{"compound": "*NH3 → *NH2 + *H on NiAl(100) (Al-terminated)", "method": "rev-vdW-DF2", "N–H distance in the transition state, breaking bond [angstrom]": 1.52, "rigid-slab imaginary frequency at the first-order saddle point, given as a positive number [cm-1]": 1284, "net Bader charge of the adsorbate at the transition state [e]": -0.88, "ZPE correction to the forward barrier [eV]": -0.22}
{"compound": "beta-gallium sesquioxide", "system": "O vacancy adjacent to a C substitutional on O, at O sites with 4 Ga neighbors (average 2.01 Å) and 3 Ga neighbors (average 1.87 Å), spin moment 1 μB in the +3 charge state and 0 μB in the +2 charge state", "method": "DD-r2SCAN", "remark": "one charge is never the lowest (negative U); the pair isn't bound at some charges; such values missed their lab check", "free-to-bound emission linewidth at 0 K (electron capture in charge state +3) [eV]": 0.58}
{"compound": "CH3CHOH adsorbed on Mo(110) precovered with 1.7 PhEt per nm²", "system": "1.75 nm² cell, PhEt: ethylbenzene", "method": "RPBE//rev-vdW-DF2", "remark": "the same calculation in rev-vdW-DF2 missed its lab check on clean surfaces; the search may have missed a lower arrangement of the layer; the clean surface's cell may differ in width", "E_ads − E_ads(clean surface), positive if weaker [eV]": 0.58}
{"compound": "a-In-Ga-O (cation ratio In:Ga = 2:1)", "system": "O atom (bonded to 2 In and 1 Ga; 3.37 Å from the defect) at an O vacancy holding one H (charge +1; as H on metal; the missing O was bonded to 4 In; nearest metals In at 2.2 Å, In at 2.2 Å, In at 2.5 Å, In at 2.6 Å and Ga at 3.6 Å)", "method": "HSE06 on r2SCAN geometries", "remark": "such values missed their lab check; a learned potential made the glass", "¹⁷O quadrupolar coupling constant C_Q [MHz]": 5.53}
{"compound": "fcc nickel", "system": "Ni-vacancy-assisted migration of Ni-site W, path: the lowest for long-range travel", "method": "RPBE", "migration barrier [eV]": 1.31}
{"compound": "a-In-Zn-O (cation ratio In:Zn = 1:1)", "system": "Zn atom (bonded to 4 O at 1.95 to 2.09 Å), undefected host, quenched structure no. 6", "method": "r2SCAN with semicore states", "remark": "such values missed their lab check; a learned potential made the glass; the sign means little, as η is near 1", "⁶⁷Zn quadrupole coupling C_Q (eQV_zz/h) [MHz]": 22.6}
{"compound": "α-cristobalite SiO2(101) with 4.9 single silanols per nm²", "system": "reaction O-Mn(iPr-amd)* + N2H4 → O-Mn(NHNH2)* + HiPr-amd (co-reactant's ligand exchange; following O-H* + Mn(iPr-amd)2 → O-Mn(iPr-amd)* + HiPr-amd; the grafted Mn is bonded to one O and one OH of the surface; iPr-amd = N,N'-diisopropylacetamidinato), 1.63 nm² cell", "method": "r2SCAN+rVV10", "TS distance between the H and N atoms that become bonded [angstrom]": 1.29, "TS distance between the Mn and N atoms that become bonded [angstrom]": 2.11, "TS bond length of the N–H bond that is cleaved [angstrom]": 1.29, "transition-state interatomic distance of the Mn–N bond broken in the reaction, smaller of two values [angstrom]": 2.06, "R(Mn-N) in the transition-state geometry, longer of the two bonds broken [angstrom]": 3.06, "lower bound on the TS imaginary frequency [cm-1]": 914}
{"compound": "Ta (elemental tantalum)", "space_group": "Im-3m, no. 229", "system": "Bi solute", "method": "PBEsol on r2SCAN geometries", "remark": "the same calculation in r2SCAN missed its lab check on differences between solutes", "equilibrium activation energy for diffusion by the vacancy mechanism, relative to its most stable site [eV]": 3.70}
{"compound": "wurtzite AlN", "space_group": "P63mc", "system": "Zn on Al's site next to a vacancy of Al, charge 0, spin 1, about Cs symmetry, nucleus: N with 2 Al at 1.85 Å and 1 Zn at 1.98 Å, 3.51 Å from the atom with the most spin", "method": "DD-PBE0 on HSE06 geometries", "remark": "the ground state is unsure; may be spin-contaminated", "isotropic hyperfine parameter A_iso of ¹⁴N [MHz]": -10.2, "axial part b of the ¹⁴N hyperfine interaction (A∥ = a_iso + 2b) [MHz]": -17.6, "CQ(¹⁴N) [MHz]": 6.11, "Voronoi spin population of the atom [electrons]": -0.783}
{"compound": "α-In2Se3-structured bilayer Al2Se3 with cation coordination 6-4-4-6 and site sequence AcBbA BcCaB from bottom to top", "system": "stacking listed bottom to top, anions in uppercase", "method": "rev-vdW-DF2", "remark": "not checked against measurements", "potential step (top vacuum minus bottom vacuum) [mV]": 3.7, "interlayer shear mode frequency in the rigid-layer approximation [cm-1]": 13.2, "rigid-layer breathing mode frequency [cm-1]": 26.0, "electrostatic potential offset Δφ of the upper layer relative to the lower (averaged over atomic positions) [mV]": 0.9}
{"compound": "pre-reactive complex for gas-phase ligand exchange between NbH2F3 and AlH3 to form NbH3F2 and AlH2F", "system": "spin multiplicity 1", "method": "PBE0-D3(BJ)//ωB97X-D3(BJ)", "remark": "not checked against measurements", "enthalpy change from the free reactants at 298 K [kJ/mol]": -138.1}
{"compound": "SiO2 on the polar faces of GaN", "system": "added O atom (bonded to 3 Ga at 1.92 to 1.95 Å; 1.4 Å into the GaN from the interface at the Ga face (0001) of GaN) at an N vacancy with added O (charge -1; 1.4 Å into the GaN from the interface at the Ga face (0001) of GaN) in a stack", "method": "PBEsol ΔSCF on HSE06 geometries", "remark": "atoms' shifts narrowly missed their lab check; one small model of the interface; includes this model's interface dipole", "O 1s core-electron binding energy shift (ΔCEBE), zeroed at the interior average of the amorphous SiO2 film without the defect [eV]": -1.00, "O 1s binding energy shift due to initial-state effects, relative to the line averaged over the interior of the amorphous SiO2 before the defect is introduced [eV]": 0.93, "final-state shift ΔEFS(O 1s) vs. the mean line inside a-SiO2 without the defect [eV]": -1.93}
{"compound": "amorphous InGaZnO4 network", "system": "reaction In-O + HCl → In-Cl + H-O of one molecule with one In-O bond, at one 2.15 Å bond picked as typical, with the attacked In bonded to 5 O, and the leaving O to 1 Ga, 1 Zn and 2 In at angles of 105°, 106° and 120° to the bond, in the product", "method": "r2SCAN+rVV10", "remark": "a learned potential made the glass; other bonds change too; the molecule falls apart with no barrier", "In–O distance (attacked atom to leaving atom) [angstrom]": 4.23, "distance from the molecule-derived Cl to the attacked In site [angstrom]": 2.36, "r(Cl_mol···H_transferred) [angstrom]": 3.65, "distance between the leaving O and the transferred H [angstrom]": 0.98}
{"compound": "reaction Ti(N(CH3)2)2Cl2* → Ti(N(CH3)2)Cl2* + N(CH3)2* on Si-terminated C54-TiSi2(111) precovered with 5.1 I per nm²", "system": "supercell area of 1.36 nm²", "method": "RPBE//rev-vdW-DF2", "remark": "the surface itself rearranges; any barrier to entering the layer is left out; only an estimate, as no saddle converged", "ETS relative to the gas-phase reactant [eV]": 2.37}
{"compound": "1T-hafnium(IV) sulfide", "system": "Cu substitutional on Hf", "method": "r2SCAN+rVV10", "Bader charge on Cu for defect charge state q = +1 [e]": 0.66, "Bader charge on Cu for defect charge state q = 0 [e]": 0.82, "Bader charge on Cu for defect charge state q = -2 [e]": 0.78, "Bader charge on Cu for defect charge state q = -3 [e]": 0.51}
{"compound": "1T-PtS2 monolayer, free-standing, with adjacent upper-face and lower-face S vacancies at minimum separation and one Ca atom", "method": "rev-vdW-DF2 on r2SCAN+rVV10 geometries", "remark": "the same calculation in r2SCAN+rVV10 missed its lab check; the empty opening is metastable", "Eb at the lowest-energy site, relative to the free atom (positive = bound) [eV]": 4.69, "ETS (through-sheet penetration, free atom = 0) [eV]": -2.37, "energy of the lowest-energy site referenced to the adatom on the pristine sheet [eV]": -2.05, "transition-state energy for passing through the sheet, relative to an adatom on the pristine sheet [eV]": 0.27}
{"compound": "a shorted capacitor of tetragonal (P4mm) BaTiO3 (001) between Pt(001) electrodes", "system": "17 cation planes thick, ending in TiO2, fcc Pt strained to fit the film, abrupt single-domain model, with Nb in place of all the outermost cations at its top interface, polarized toward the top interface, reached by spontaneous reversal from the opposite polarity", "method": "PBEsol with a finer k-mesh on r2SCAN+rVV10 geometries", "remark": "the same calculation in HSE06 missed its lab check", "conduction-band offset from the electrode Fermi level (P away from the interface) [eV]": 0.30, "Φn (P pointing toward the interface) [eV]": 0.51, "φBp at the interface where P points from the electrode into the film [eV]": 1.53, "hole SBH at the interface on the head side of the polarization vector [eV]": 1.32}
{"compound": "Al8SbAs7", "space_group": "F-43m, no. 216", "system": "Sr substitutional on Al, ordered alloy, 16e site, 4 As neighbours at a mean 2.48 Å, pure elements as reservoirs", "method": "rev-vdW-DF2 with HSE06 band edges", "remark": "not converged with the cell's size; not checked against measurements", "defect formation energy with EF halfway between the VBM and CBM [eV]": 0.97, "energetically most favorable charge state, Fermi level halfway between VBM and CBM [e]": -1}
{"compound": "zinc-blende gallium monoarsenide", "space_group": "F-43m, no. 216", "system": "O interstitial defect, defect charge of -2", "method": "PBEsol (partly with r2SCAN force constants) + T-matrix", "remark": "not checked against measurements; the defect's scattering is probably a little low; a charged defect's resonance can depend on the cell's size", "lowest-lying phonon scattering resonance frequency, phase-shift derived, sharp or broad [THz]": 2.4}
{"compound": "amorphous Si2N2O with 1.7 NH2, 3.4 OH and 3.4 NH per nm²", "system": "etch step (*N)(*O)2Si(NH2) + H2O(g) → (*N)(*O)2Si(OH) + NH3(g) (H2O replacing NH2), at the Si that starts bonded to O at 1.63, O at 1.64, N at 1.71 and N at 1.72 Å, whose 1.71 Å bond breaks, 1.18 nm² cell", "method": "r2SCAN+rVV10", "remark": "one patch of a glass that a learned potential made; one site of one small amorphous model; the surface is metastable, as it has a lower form", "calculated band gap of the thin slab before the reaction step, including surface states [eV]": 4.44, "calculated band gap of the thin slab at the transition state, including surface states [eV]": 4.35}
{"compound": "1T-ZrS2 monolayer, free-standing, with adjacent upper-face and lower-face S vacancies at minimum separation and one Bi atom", "method": "RPBE on r2SCAN+rVV10 geometries", "remark": "the same calculation in r2SCAN+rVV10 missed its lab check; may not be converged; the empty opening is metastable", "transition-state energy for passing through the sheet, relative to an adatom on the pristine sheet [eV]": -0.34}
{"compound": "Pd", "space_group": "Fm-3m", "system": "I trapped at a vacancy, vacancies in equilibrium, under 1 bar of I2, if no compound forms", "method": "PBEsol on rescaled r2SCAN geometries", "remark": "not checked against measurements; run without spin, though r2SCAN would give the crystal moments", "common logarithm of the equilibrium I-to-host atom ratio in solid solution at 100 °C": -6.9, "common logarithm of the equilibrium I-to-host atom ratio in solid solution at 400 °C": -5.7, "common logarithm of the equilibrium I-to-host atom ratio in solid solution at 800 °C": -5.1}
{"compound": "HfZrO4 (hafnium zirconate)", "space_group": "P21, no. 4", "system": "Rh substitutional on Zr, chemically ordered alloy", "method": "DD-RSH-CAM", "nearest-neighbour Rh–O distance, charge state +3 [angstrom]": 1.91, "magnitude of the Rh displacement from its lattice site for defect charge +3 [angstrom]": 0.19, "nearest-neighbour Rh–O distance, charge state +2 [angstrom]": 1.84, "magnitude of the Rh displacement from its lattice site for defect charge +2 [angstrom]": 0.38, "nearest-neighbour Rh–O distance, charge state +1 [angstrom]": 1.88, "magnitude of the Rh displacement from its lattice site for defect charge +1 [angstrom]": 0.34}
{"compound": "amorphous Ga-Zn oxide (Ga:Zn = 1:2)", "system": "Zn atom (bonded to 4 O; 2.45 Å from the defect) at an O vacancy holding one H (charge +1; as H on metal; the missing O was bonded to 1 Ga and 3 Zn; nearest metals Ga at 1.8 Å, Zn at 2.3 Å, Zn at 2.4 Å, Zn at 2.5 Å and Zn at 3.6 Å)", "method": "r2SCAN", "remark": "not checked against measurements; a learned potential made the glass; without the cell's charged background, about 0.2 eV higher per unit of positive charge; with the core hole its sign may differ", "Zn 1s XPS binding energy shift (initial-state approximation) referenced to the mean of all Zn sites in the defect-free film [eV]": 0.09, "initial-state Zn 1s core-level binding energy shift relative to the same atom in the defect-free structure [eV]": -0.33}
{"compound": "cubic diindium trioxide", "system": "S substitutional on O, C1 geometry, q = +2", "method": "RPBE at r2SCAN's lattice", "d(S–O) at the defect [angstrom]": 1.700}
{"compound": "second intermediate in the aqueous cleavage of the Sn-O bond of Sn(OH)3-OSi(OH)3 (a cluster model of a silicate of Sn) by HF2⁻", "system": "3 further explicit waters, etchant at 1 mol/L, a path on which the metal first binds the new group; at this point: with the bond whole and a new group other than water on the metal", "method": "ωB97M-V/SMD//B3LYP-D4", "WBI(Sn–O_leaving)": 0.28, "IAO charge on the leaving O [e]": -0.88}
{"compound": "aqueous H2O2 with NH3 oxidizing the Ge-Ge bond of the germanium model cluster GeH2(OH)-GeH3", "system": "1 mol dm⁻³ preassociated etchant, 3 further water molecules treated explicitly, oxidation in one elementary step", "method": "LC-ωPBE-D3(BJ)/SMD//B3LYP-D4", "remark": "this method missed its lab check", "relative Gibbs energy of the pre-reactive complex (25 °C, separated reactants as zero) [kJ/mol]": 17.9, "Gibbs energy of the transition state relative to the separated reactants (2 Ge-O bonds form, Ge-Ge breaks, O-O breaks and H transfer, 25 °C) [kJ/mol]": 139.2, "product-complex free energy at 25 °C, referenced to the free reactants [kJ/mol]": -348.8}
{"compound": "In-Ga-Zn oxide (amorphous, 1:2:1 metal atomic ratio)", "system": "In atom (neighbours O at 2.07, 2.08, 2.08, 2.10 and 2.63 Å; nearest metal Ga at 2.97 Å; 2.81 Å from the defect) at interstitial H (charge +1; as a hydroxyl; nearest metals Ga at 2.3 Å, Ga at 2.4 Å, In at 2.8 Å, Ga at 2.9 Å and In at 3.0 Å)", "method": "r2SCAN", "remark": "not checked against measurements; a learned potential made the glass; includes a lasting rearrangement of the glass; without the cell's charged background, about 0.2 eV higher per unit of positive charge; with the core hole its sign may differ", "In 1s XPS binding energy shift (initial-state approximation) referenced to the mean of all In sites in the defect-free film [eV]": 0.56, "initial-state In 1s core-level binding energy shift relative to the same atom in the defect-free structure [eV]": 0.54}
{"compound": "H in-diffusion at γ-TiAl(110) with Al termination", "system": "indices of the four-atom cell, the most weakly bound atom of an adsorbed layer of 10.2 H atoms/nm² (7 per cell), with the others left on the surface, from its most stable site on the surface to that up to 2.15 Å deep, no tunneling", "method": "RPBE + harmonic transition-state theory on rescaled rev-vdW-DF2 geometries and vibrations", "remark": "not checked against measurements; rough, as the saddle is mainly a motion of other atoms", "log₁₀ rate constant (s⁻¹) at 200 °C": 0.8, "log₁₀ rate constant (s⁻¹) at 300 °C": 2.9, "log₁₀ rate constant (s⁻¹) at 400 °C": 4.4}
{"compound": "SiC (carborundum)", "space_group": "F-43m, no. 216", "system": "carbon vacancy in the core of the 90° C-core Shockley partial, Burgers vector 1/6⟨112⟩, line along ⟨110⟩, glide plane (111), core structure: glide set, with the double-period reconstruction, one defect per 12.3 Å of line", "method": "HSE06 on r2SCAN geometries", "remark": "the same calculation in r2SCAN missed its lab check in Si", "Eb to the dislocation (Eb > 0 attractive), EF at midgap, q_core = 0, q_bulk = +2 [eV]": 2.22, "binding energy to the dislocation in charge state +2 (positive = attractive) [eV]": 1.17, "binding energy to the dislocation in charge state +1 (positive = attractive) [eV]": 2.50, "binding energy to the dislocation in charge state 0 (positive = attractive) [eV]": 3.57}
{"compound": "gaseous RuBr2(CO)4", "system": "name: dibromotetracarbonylruthenium", "method": "G0W0@ωB97X-D3(BJ)//ωB97X-D3(BJ)", "remark": "not checked against measurements", "IE of occupied level 7, numbered from the top with degenerate levels merged [eV]": 11.7, "IE of occupied level 8, numbered from the top with degenerate levels merged [eV]": 11.8, "IE of occupied level 9, numbered from the top with degenerate levels merged [eV]": 15.7, "IE of occupied level 10, numbered from the top with degenerate levels merged [eV]": 17.1, "IE of occupied level 11, numbered from the top with degenerate levels merged [eV]": 17.5, "IE of occupied level 12, numbered from the top with degenerate levels merged [eV]": 17.8}
{"compound": "layered hexagonal (held flat) AlN with Ca on 2.08% of the cation sites and O on 2.08% of the anion sites", "system": "stress-free, one quasi-random Al47CaN47O cell", "method": "r2SCAN+rVV10", "remark": "the same calculation in HSE06 missed its lab check", "calculated band gap (counting any defect levels) [eV]": 3.9}